DFT results

Zn7S4TeSe2 in Cm | HSE06 hybrid DFT | Zn-site bond length averaged over the 4 nearest neighbours: 2.430 Å